DFT results

1. rhombohedral ordered Ga0.5Al0.5As0.25Sb0.75 (No. 160): PET-OMat-S (machine-learned potential) elastic constant C44 26.54 GPa, Poisson's ratio (Hill average) 0.247, Vickers hardness (empirical estimate) 4.582 GPa, longitudinal speed of sound in a polycrystal 4.420 km/s, transverse speed of sound in a polycrystal 2.560 km/s, elastic Debye temperature 277.3 K
2. BeMg2S2Se (P3m1): MACE-MPA-0 (machine-learned potential) elastic constant C44 9.43 GPa, Poisson's ratio (Hill average) 0.377, longitudinal speed of sound in a polycrystal 5.401 km/s, transverse speed of sound in a polycrystal 2.403 km/s, elastic Debye temperature 289.8 K
3. CuAlTe2 (I-42d): PET-OMAD-S (machine-learned potential) elastic constant C44 29.76 GPa, Poisson's ratio (Hill average) 0.332, longitudinal speed of sound in a polycrystal 3.988 km/s, transverse speed of sound in a polycrystal 2.000 km/s, elastic Debye temperature 222.7 K [observed: Debye temperature 303 K (chalcopyrite)]
4. rhombohedral ordered LuIn0.5Ga0.5O3 (No. 146): SevenNet-l3i5 (machine-learned potential) elastic constant C44 63.35 GPa, Poisson's ratio (Hill average) 0.321, longitudinal speed of sound in a polycrystal 5.460 km/s, transverse speed of sound in a polycrystal 2.806 km/s, elastic Debye temperature 402.1 K
5. Sn9Si (R3m): PET-OMAD-S (machine-learned potential) elastic constant C44 16.07 GPa
6. hexagonal Mn6AlBSb (No. 174): PET-OMat-S (machine-learned potential) elastic constant C44 74.73 GPa
7. MoGeSi (I4mm): GGA-PBEsol elastic constant C44 175.1 GPa
8. face-centered cubic Pd: DFT-LDA elastic constant C44 85.88 GPa, Poisson's ratio (Hill average) 0.388, longitudinal speed of sound in a polycrystal 4.973 km/s, transverse speed of sound in a polycrystal 2.130 km/s, elastic Debye temperature 296.9 K [observed: C44 71.73 GPa (cubic, single crystal, 300 K), Poisson's ratio 0.39 (fcc, 298 K, annealed), longitudinal speed of sound 4540 m/s (fcc, 293 K), transverse speed of sound 2.005 km/s (cubic, 0 K), Debye temperature 274 K (fcc)]
9. hexagonal InS (No. 194), cell parameters taken from InSe: PET-OMat-S+D3(BJ) (machine-learned potential) elastic constant C44 6.67 GPa
10. HfCrN2 (P-3m1): MACE-MPA-0 (machine-learned potential) elastic constant C44 55.68 GPa, Poisson's ratio (Hill average) 0.259, longitudinal speed of sound in a polycrystal 5.070 km/s, transverse speed of sound in a polycrystal 2.890 km/s, elastic Debye temperature 434.3 K
11. WSe3 (Pm-3m): GGA-PBEsol elastic constant C44 15.30 GPa, Poisson's ratio (Hill average) 0.333, longitudinal speed of sound in a polycrystal 4.591 km/s, transverse speed of sound in a polycrystal 2.299 km/s, elastic Debye temperature 249.2 K
12. rhombohedral ordered Sn0.5Si0.5O2 (No. 166): rigid-ion Morse (force field) elastic constant C44 17.21 GPa, Poisson's ratio (Hill average) 0.393, longitudinal speed of sound in a polycrystal 7.020 km/s, transverse speed of sound in a polycrystal 2.950 km/s, elastic Debye temperature 351.7 K
13. rhombohedral ordered Mg0.4Cd0.2Zn0.4Se (No. 160): MACE-MPA-0 (machine-learned potential) elastic constant C44 15.78 GPa, Poisson's ratio (Hill average) 0.327, longitudinal speed of sound in a polycrystal 4.102 km/s, transverse speed of sound in a polycrystal 2.079 km/s, elastic Debye temperature 233.1 K
14. rhombohedral AgCu3O2 (No. 166): vdW-DF-cx elastic constant C44 -0.62 GPa
15. trigonal PbTiBr6 (No. 149): SevenNet-l3i5+D3(BJ) (machine-learned potential) elastic constant C44 2.71 GPa, Poisson's ratio (Hill average) 0.362
16. Sn3Si2Ge5 (R3m): GFN1-xTB (tight binding) elastic constant C44 22.42 GPa, Poisson's ratio (Hill average) 0.325, Vickers hardness (empirical estimate) 3.746 GPa, longitudinal speed of sound in a polycrystal 4.400 km/s, transverse speed of sound in a polycrystal 2.239 km/s, elastic Debye temperature 252.1 K